{"compound": "Al₃B₅N₈", "space_group": "Pm", "method": "HSE06@PBE", "calculated VBM–CBM gap [eV]": 2.8}